DFT results

crystal, symmetry, method, result, experiment
orthorhombic Sr4InGe3, Pmm2, r²SCAN, first-neighbor distance r(Ge–Ge) 2.68 Å; minimum indium–germanium bond distance d_min 2.77 Å; minimum strontium–germanium bond distance d_min 3.32 Å; minimum strontium–indium bond distance d_min 3.36 Å, -
rhombohedral CdTe (cadmium(II) telluride), R-3m, r2SCAN+rVV10 shifted to the HSE06 gap, long-wavelength refractive index 2.61; ion-clamped dielectric constant 6.81; refractive index n (λ = 589 nm) 3.01; optical birefringence (λ → ∞) 0.049; birefringence at a wavelength of 589 nm 0.063; direct absorption edge (α = 1 μm⁻¹) 2.27 eV, "CdTe (F-43m): refractive index 2.84 (at 1000 nm, wavelength approximate); CdTe (phase not stated): electronic permittivity 7.2 (80 K)"